DFT results

1. Mg2Ti4CN in P-3m1, No. 164: SCAN density of states within about 0.2 eV of the Fermi energy 0.616 states/eV per atom